Formula	Symmetry	Case	Theory	Lowest q = 0 optical phonon frequency ν_opt (minus sign if imaginary) [cm-1]
IrPTi	F-43m, #216	P = 2 GPa	vdW-DF-cx	265.5
BiAlSb2S6	R3m	-	SevenNet-l3i5+D3(BJ) (machine-learned potential)	27.99